Simulation summary

transition-state theory on HSE06-D3(BJ)//r2SCAN+rVV10 (no better than guessing on published processes) run on H/Ge(100)-(2×1) (1 H per dimer atom) vs a-SiO2 (OH density 4.1 nm⁻²), initial uptake of SiH4 with no inhibitor, at 10 Pa precursor (remark: r2SCAN+rVV10 missed its lab check on sticking probabilities; first steps on ideal surfaces, not a film's selectivity; one patch of a glass that a learned potential made; the slab has a lower form; this approach missed its lab check on selectivity) finished: log10 of the uptake rate on hydrogen-terminated germanium relative to SiO2 at 400 °C = -1.8, log10 of the uptake rate on hydrogen-terminated germanium relative to SiO2 at 500 °C = -1.3, log10 of the uptake rate on hydrogen-terminated germanium relative to SiO2 at 600 °C = -1.0